Simulation summary

crystal	symmetry	case	experiment	functional	isotropic Eliashberg T_c [K]
Y3AsSe2	Immm	-	-	isotropic Eliashberg theory in PBEsol	0.2
Ho2Ga3Si	Pmm2	-	-	isotropic Eliashberg theory in r²SCAN	1.3
Zr4N3	R-3m	-	-	isotropic Eliashberg theory in r²SCAN	6.4
Ba4CaMg3	Pmmm	-	-	isotropic Eliashberg theory in r²SCAN	0.1
orthorhombic CaNbO3	-	-	-	isotropic Eliashberg theory in r²SCAN	0.2
ScZrN2	R-3m	-	-	isotropic Eliashberg theory in PBEsol	2.0
Ta2Al4C5	R-3m	-	-	isotropic Eliashberg theory in PBEsol	3.4
NaBaSi	Cmcm	-	-	isotropic Eliashberg theory in r²SCAN	0.0
NiPdGe2	P21/m	-	-	isotropic Eliashberg theory in r²SCAN	0.0
rock-salt YS	-	-	superconducting temperature 2.8 K (single crystal, approximate value, low temperature specific heat)	isotropic Eliashberg theory in r²SCAN	4.4
Sc4ZrN4	Cm	spin-orbit: if heavy	-	isotropic Eliashberg theory in r²SCAN	0.1
Dy4PdGa12	Im-3m	-	-	isotropic Eliashberg theory in r²SCAN	0.0